DFT results

Q: What does r²SCAN+rVV10 give for the reaction N-H* + Ta(NtBu)(NMe2)3 → N-Ta(NtBu)(NMe2)2* + HNMe2 (Ta(NtBu)(NMe2)3 = (tert-butylimido)tris(dimethylamido)tantalum) on NH2/NH-terminated amorphous Si3N4 (4.3 NH2/nm², 4.3 NH/nm²) (1.16 nm² cell) (remark: its edge-sharing tetrahedra may be unusually reactive; one patch of a glass that a learned potential made; the slab has a lower form)?
A: The interatomic distance across the newly formed Ta–N bond in the relaxed product is 2.01 Å.